1. monoclinic Cs3RbCd2Pb2 [Pm]: EV93 electron effective mass 0.34 m_e
2. tetragonal InAl8 (100) surface [I4/mmm], 17.6-Å-thick slab: HSE06 E_vac − EF 4.11 eV
3. triclinic Li6Nb2PO6 [P1], middle one of the dopant pairs: r2SCAN+rVV10 (remark: doubtful) pair interaction energy (negative = attractive) -0.325 eV
4. Ta3Mo [P4/nmm], (100) surface, 9.7 Å film: MACE-MPA-0 (machine-learned potential) specific surface energy 2.90 J m-2
5. Bi2In2Sb2Te9 [Cm], sheet, 1 layer: r²SCAN (remark: doubtful) IP 5.22 eV
6. tetragonal SrScSb [P4/nmm], substitutional Mg impurity at the Sc site, 1 in every 8 substituted: HISS DOS within ~0.4 eV of EF 0.500 states/eV per atom
7. infinite-layer SrCuO2 [P4/mmm], Au substituting for Cu, 1 in 8: mBEEF DOS within ~0.4 eV of EF 0.170 states/eV per atom
8. trigonal CdHgTe2 [P3m1], neutral antisite Cd on the Te sublattice (site 6 of 6), 36-atom supercell: B3LYP (remark: doubtful) theoretical largest energy gap near the Fermi level 0.286 eV, theoretical electronic gap between occupied and empty levels 0.286 eV, M_tot per cell 0.000 μB
9. monoclinic potassium manganese chloride (KMnCl3) [P2_1/m], neutral K vacancy, 30-atom supercell: r²SCAN (remark: not the ground state) M_tot per cell 29 μB, maximum local spin moment 4.384 μB
10. hexagonal lead(II) oxide (PbO) [P6_3mc], 2D form, 1 ML: vdW-DF-cx E_vac − E_CBM 2.09 eV
11. cubic ZrTa2 [Fd-3m], neutral antisite Zr on the Ta sublattice, 24-atom supercell, Zr-rich conditions: r²SCAN E_form 0.71 eV
12. In4Ga3P6As [R3m], B substituting for Ga (site 1 of 3), 1 in 9: PET-MAD-S 1.6 (machine-learned potential) ΔE_sub 2.10 eV
13. orthorhombic YCoSn (100) surface [Pnma], 7.2-Å-thick slab: HSE06 IP 4.49 eV
14. LiTl2SbCl6 [C2/m], Ge substituting for Sb, 1 in 4: r²SCAN ΔE_sub 0.81 eV
15. rhombohedral Mo12S15Br [R3]: HSE06 theoretical largest energy gap near the Fermi level 0.735 eV, theoretical electronic gap between occupied and empty levels 0.000 eV
16. monoclinic Ca3YNi8 [Cm], neutral antisite Y on the Ca sublattice (next to 3 Ca, 12 Ni and 1 Y), 36-atom supercell: r2SCAN+rVV10 DOS within ~0.4 eV of EF 0.799 states/eV per atom
17. YScPd4Sn2 [R-3m]: PET-OMAD-S (machine-learned potential) wavenumber of the lowest-lying optical phonon at the Brillouin zone centre (negative if imaginary) 59.49 cm^-1
18. monoclinic SrSnS2 (010) surface [P2_1/m], 10.4-Å-thick slab: vdW-DF-cx (remark: doubtful: it includes the strain energy of another functional's geometry) specific surface energy 0.78 J m-2
19. tetragonal Cr3Al4 [I4/mmm], neutral Al vacancy (next to 8 Al and 6 Cr), 35-atom supercell: PBEsol DOS within ~0.4 eV of EF 0.630 states/eV per atom, spin polarisation near the Fermi level -3.52 %, M_tot per cell 8.965 μB, maximum local spin moment 1.895 μB
20. orthorhombic zinc selenite (ZnSeO3) [Pnma], substitutional Ca impurity at the Zn site, 1 in every 8 substituted: DSH theoretical largest energy gap near the Fermi level 6.192 eV, theoretical electronic gap between occupied and empty levels 6.192 eV
21. alpha2-trititanium aluminide: r2SCAN+D3(BJ)-ATM formation energy -0.31 eV/atom [expt.: formation enthalpy = -100.4 kJ/mol, or -0.2602 eV/atom (300 K)]
22. fluorite-type PtSn2 (110) surface, 4.6-Å-thick slab: LDA (remark: doubtful: it includes the strain energy of another functional's geometry) specific surface energy 0.92 J m-2
23. cubic VCrMnGe [F-43m]: r²SCAN (remark: doubtful) unit-cell edge length a 5.826 angstrom
24. monoclinic Y2Zr2N3 (001) surface [C2/m], 11.1-Å-thick slab: r2SCAN+D3(BJ)-ATM+SOC DOS within ~0.2 eV of EF 0.615 states/eV per atom
25. Fr2BiF6 [P-3m1], (10-11) surface, 7.6 Å film: HSE06 (remark: doubtful: it includes the strain energy of another functional's geometry) specific surface energy 0.11 J m-2
26. orthorhombic PtAu4Ag (110) surface [Cmc2_1], 8.4-Å-thick slab: HISS (remark: doubtful) DOS within ~0.2 eV of EF 0.331 states/eV per atom
27. monoclinic CaInO2Cl [C2/m]: HISS theoretical largest energy gap near the Fermi level 5.294 eV, theoretical electronic gap between occupied and empty levels 5.294 eV
28. hexagonal Zr2Ti3Al [P-62c], neutral antisite Al on the Zr sublattice, pure-element reservoirs, 36-atom supercell: r²SCAN E_form -0.14 eV
29. hexagonal MgYPd [P-62m], substitutional Cd impurity at the Mg site, 1 in every 9 substituted: r²SCAN DOS within ~0.4 eV of EF 0.707 states/eV per atom
30. monoclinic hafnium trisulfide (HfS3) [P2_1/m], substitutional Ru impurity at the S site (site 2 of 3), x_Ru = 16.7%: HSE06 (remark: doubtful: the moment doesn't fit the electron count, so bands are partly filled on this k-mesh) theoretical electronic gap between occupied and empty levels 0.000 eV, M_tot per cell 0.833 μB, maximum local spin moment 0.620 μB
31. orthorhombic BaP10 [Cmc2_1]: r²SCAN unit-cell edge length a 6.485 angstrom, lattice parameter b 12.86 angstrom, c-axis length 12.12 angstrom
32. Zr2Fe3Ge [P63/mmc], neutral Zr-on-Fe antisite, 36-atom cell, from the pure elements: PBEsol E_form 1.61 eV